Calculated properties

| compound | symmetry | case | method | remark | result |
|---|---|---|---|---|---|
| CaGa₄ | I4/mmm | r2SCAN structure | HSE06 + Boltzmann transport with a constant mean free path | the same calculation in r2SCAN missed its lab check; so anisotropic that a polycrystal's value can lie far from the mean | ordinary low-field Hall coefficient R_H for B ∥ a at 295 K (negative for electrons) 4.18 ×10⁻¹⁰ m³/C; 295 K low-field ordinary Hall coefficient (B along c, electrons negative, holes positive) 6.83 ×10⁻¹⁰ m³/C; direction-averaged ordinary low-field Hall coefficient R_H at 295 K (negative for electrons) 5.06 ×10⁻¹⁰ m³/C |
| Sc₃RuC₄ | Immm | r2SCAN structure, axes a < b < c | LAK + Boltzmann transport with a constant relaxation time | the same calculation in r2SCAN missed its lab check on Hall coefficients for a constant mean free path; the lattice has imaginary phonons at 295 K in one or more functionals; the mean Hall coefficient's sign depends on the scattering that is assumed; so anisotropic that a polycrystal's value can lie far from the mean | ordinary low-field Hall coefficient R_H for B ∥ a at 295 K (negative for electrons) 2.05 ×10⁻¹⁰ m³/C; ordinary Hall coefficient R_0 at 295 K in a weak field parallel to b (negative for electron-like carriers) 7.97 ×10⁻¹⁰ m³/C; 295 K low-field ordinary Hall coefficient (B along c, electrons negative, holes positive) 1.07 ×10⁻¹⁰ m³/C; direction-averaged ordinary low-field Hall coefficient R_H at 295 K (negative for electrons) 3.70 ×10⁻¹⁰ m³/C |
| HfGa₂ | I4₁/amd | r2SCAN structure | LAK + Boltzmann transport with a constant mean free path | the same calculation in r2SCAN missed its lab check; a component's sign depends on the scattering that is assumed | ordinary low-field Hall coefficient R_H for B ∥ a at 295 K (negative for electrons) 0.422 ×10⁻¹⁰ m³/C; 295 K low-field ordinary Hall coefficient (B along c, electrons negative, holes positive) 0.078 ×10⁻¹⁰ m³/C; direction-averaged ordinary low-field Hall coefficient R_H at 295 K (negative for electrons) 0.307 ×10⁻¹⁰ m³/C |
| Ni2HfGa | Fm-3m | r2SCAN structure | r²SCAN + Boltzmann transport with a constant relaxation time | this method missed its lab check on Hall coefficients for a constant mean free path; the mean Hall coefficient's sign depends on the scattering that is assumed | weak-field ordinary Hall coefficient at 295 K 0.523 ×10⁻¹⁰ m³/C |
| W₃CoB₃ | Cmcm | r2SCAN structure, axes a < b < c | HSE06 + Boltzmann transport with a constant relaxation time | the same calculation in r2SCAN missed its lab check on Hall coefficients for a constant mean free path; the mean Hall coefficient's sign depends on the scattering that is assumed | ordinary low-field Hall coefficient R_H for B ∥ a at 295 K (negative for electrons) 10.2 ×10⁻¹⁰ m³/C; ordinary Hall coefficient R_0 at 295 K in a weak field parallel to b (negative for electron-like carriers) -0.364 ×10⁻¹⁰ m³/C; 295 K low-field ordinary Hall coefficient (B along c, electrons negative, holes positive) -9.06 ×10⁻¹⁰ m³/C; direction-averaged ordinary low-field Hall coefficient R_H at 295 K (negative for electrons) 0.257 ×10⁻¹⁰ m³/C |
| Li₂Pt | P6/mmm | r2SCAN structure | HSE06 + Boltzmann transport with a constant mean free path | the same calculation in r2SCAN missed its lab check; the lattice has imaginary phonons at 295 K in one or more functionals; a component's sign depends on the scattering that is assumed; so anisotropic that a polycrystal's value can lie far from the mean | ordinary low-field Hall coefficient R_H for B ∥ a at 295 K (negative for electrons) -1.94 ×10⁻¹⁰ m³/C; 295 K low-field ordinary Hall coefficient (B along c, electrons negative, holes positive) -3.80 ×10⁻¹⁰ m³/C; direction-averaged ordinary low-field Hall coefficient R_H at 295 K (negative for electrons) -2.56 ×10⁻¹⁰ m³/C |
| beta-YAl3 | R-3m | r2SCAN structure | LAK + Boltzmann transport with a constant mean free path | the same calculation in r2SCAN missed its lab check; the mean Hall coefficient's sign depends on the scattering that is assumed | ordinary low-field Hall coefficient R_H for B ∥ a at 295 K (negative for electrons) 2.90 ×10⁻¹⁰ m³/C; 295 K low-field ordinary Hall coefficient (B along c, electrons negative, holes positive) -5.70 ×10⁻¹⁰ m³/C; direction-averaged ordinary low-field Hall coefficient R_H at 295 K (negative for electrons) 0.032 ×10⁻¹⁰ m³/C |
| Cu₂Mo₃Se₄ | P1̄ | r2SCAN structure, axes a < b < c | HSE06 + Boltzmann transport with a constant mean free path | the same calculation in r2SCAN missed its lab check; the mean Hall coefficient's sign depends on the scattering that is assumed; so anisotropic that a polycrystal's value can lie far from the mean | direction-averaged ordinary low-field Hall coefficient R_H at 295 K (negative for electrons) 23.9 ×10⁻¹⁰ m³/C |
| MoCoB | Pnma | r2SCAN structure, axes b < a < c | PBEsol + Boltzmann transport with a constant relaxation time | the same calculation in r2SCAN missed its lab check on Hall coefficients for a constant mean free path | ordinary low-field Hall coefficient R_H for B ∥ a at 295 K (negative for electrons) 9.32 ×10⁻¹⁰ m³/C; ordinary Hall coefficient R_0 at 295 K in a weak field parallel to b (negative for electron-like carriers) 15.4 ×10⁻¹⁰ m³/C; 295 K low-field ordinary Hall coefficient (B along c, electrons negative, holes positive) -5.58 ×10⁻¹⁰ m³/C; direction-averaged ordinary low-field Hall coefficient R_H at 295 K (negative for electrons) 6.39 ×10⁻¹⁰ m³/C |
| Zr₂NiP₂ | P6₃/mmc | r2SCAN structure | LAK + Boltzmann transport with a constant relaxation time | the same calculation in r2SCAN missed its lab check on Hall coefficients for a constant mean free path | ordinary low-field Hall coefficient R_H for B ∥ a at 295 K (negative for electrons) -28.8 ×10⁻¹⁰ m³/C; 295 K low-field ordinary Hall coefficient (B along c, electrons negative, holes positive) -20.3 ×10⁻¹⁰ m³/C; direction-averaged ordinary low-field Hall coefficient R_H at 295 K (negative for electrons) -26.0 ×10⁻¹⁰ m³/C |
| HfWSi | Pnma | r2SCAN structure, axes b < a < c | LAK + Boltzmann transport with a constant relaxation time | the same calculation in r2SCAN missed its lab check on Hall coefficients for a constant mean free path; a component's sign depends on the scattering that is assumed | ordinary low-field Hall coefficient R_H for B ∥ a at 295 K (negative for electrons) -1.27 ×10⁻¹⁰ m³/C; ordinary Hall coefficient R_0 at 295 K in a weak field parallel to b (negative for electron-like carriers) -6.87 ×10⁻¹⁰ m³/C; 295 K low-field ordinary Hall coefficient (B along c, electrons negative, holes positive) 1.06 ×10⁻¹⁰ m³/C; direction-averaged ordinary low-field Hall coefficient R_H at 295 K (negative for electrons) -2.36 ×10⁻¹⁰ m³/C |
| Y₂Pd₂In | P4/mbm | r2SCAN structure | HSE06 + Boltzmann transport with a constant mean free path | the same calculation in r2SCAN missed its lab check; a component's sign depends on the scattering that is assumed | ordinary low-field Hall coefficient R_H for B ∥ a at 295 K (negative for electrons) 2.65 ×10⁻¹⁰ m³/C; 295 K low-field ordinary Hall coefficient (B along c, electrons negative, holes positive) -8.39 ×10⁻¹⁰ m³/C; direction-averaged ordinary low-field Hall coefficient R_H at 295 K (negative for electrons) -1.03 ×10⁻¹⁰ m³/C |
| PtHg | P4/mmm | r2SCAN structure | LAK + Boltzmann transport with a constant relaxation time | the same calculation in r2SCAN missed its lab check on Hall coefficients for a constant mean free path; the mean Hall coefficient's sign depends on the scattering that is assumed | ordinary low-field Hall coefficient R_H for B ∥ a at 295 K (negative for electrons) -0.494 ×10⁻¹⁰ m³/C; 295 K low-field ordinary Hall coefficient (B along c, electrons negative, holes positive) 1.13 ×10⁻¹⁰ m³/C; direction-averaged ordinary low-field Hall coefficient R_H at 295 K (negative for electrons) 0.047 ×10⁻¹⁰ m³/C |
| Pd₂PbBi | Cm | r2SCAN structure, axes c < a < b | LAK + Boltzmann transport with a constant mean free path | the same calculation in r2SCAN missed its lab check; the mean Hall coefficient's sign depends on the scattering that is assumed | direction-averaged ordinary low-field Hall coefficient R_H at 295 K (negative for electrons) -0.746 ×10⁻¹⁰ m³/C |
| WC-type MoP | - | r2SCAN structure | r²SCAN + Boltzmann transport with a constant mean free path | this method missed its lab check; the mean Hall coefficient's sign depends on the scattering that is assumed | ordinary low-field Hall coefficient R_H for B ∥ a at 295 K (negative for electrons) 1.71 ×10⁻¹⁰ m³/C; 295 K low-field ordinary Hall coefficient (B along c, electrons negative, holes positive) -2.36 ×10⁻¹⁰ m³/C; direction-averaged ordinary low-field Hall coefficient R_H at 295 K (negative for electrons) 0.352 ×10⁻¹⁰ m³/C |
| Ca₂Os₃B₅ | C2 | r2SCAN structure, axes b < c < a | r²SCAN + Boltzmann transport with a constant relaxation time | this method missed its lab check on Hall coefficients for a constant mean free path; the mean Hall coefficient's sign depends on the scattering that is assumed | direction-averaged ordinary low-field Hall coefficient R_H at 295 K (negative for electrons) 0.175 ×10⁻¹⁰ m³/C |